Computed values

Q: What does HSE give for a neutral Zn vacancy (site 3 of 5) in Mg3Zn5S8 (P3m1) (48-atom cell)?
A: The calculated largest energy gap near the Fermi level is 3.014 eV and the calculated E_gap (HOMO-LUMO) is 0.000 eV.